Calculated properties

Task: estimate the rVV10 result for tetragonal Ta2Se (P4/nmm).
Answer: near-Fermi-level density of states (DOS, window half-width ≈ 0.4 eV) 0.598 states/eV per atom

Q: What does SCAN+rVV10 give for Ir4Co (I4/m)?
A: The near-Fermi-level density of states (DOS, window half-width ≈ 0.4 eV) is 0.836 states/eV per atom, the spin polarization around the Fermi energy is -7.70 % and the maximum spin magnetic moment on a single atom is 1.877 μB.

Task: estimate the r²SCAN result for tetragonal Zr2AgCu (P4mm).
Answer: near-Fermi-level density of states (DOS, window half-width ≈ 0.4 eV) 0.532 states/eV per atom and ω_max(Γ) of the simulation cell 219.0 1/cm

Task: estimate the rVV10 result for trigonal ordered TiS0.5Se0.5Te (P3m1).
Answer: near-Fermi-level density of states (DOS, window half-width ≈ 0.4 eV) 0.578 states/eV per atom, modulus of rigidity (Hill average) 18.91 GPa, polycrystalline Young's modulus (Hill) 48.02 GPa, elastic stiffness coefficient c11 90.48 GPa, elastic stiffness coefficient c12 26.52 GPa and elastic stiffness coefficient c13 15.83 GPa